First-principles data

HCHO adsorbed on the (0001) face of ruthenium after preadsorption of 1.9 C5H4CH3 groups per nm², lateral cell area: 1.59 nm² | rev-vdW-DF2 (remark: this method missed its lab check on clean surfaces) | adsorbate binding energy (negative = attractive) -1.44 eV
Ir(acac)3 adsorbed on Ir(211) precovered with 5.5 O per nm², 1.82 nm² cell, acac: acetylacetonate | optB88-vdW//rev-vdW-DF2 (remark: the same calculation in rev-vdW-DF2 missed its lab check on clean surfaces; the layer rearranges into a higher form than its reference, and a lower one may exist; the search may have missed a lower arrangement of the layer) | adsorbate binding energy (negative = attractive) -2.29 eV | change in adsorption energy relative to the clean surface (positive = weaker binding) 1.03 eV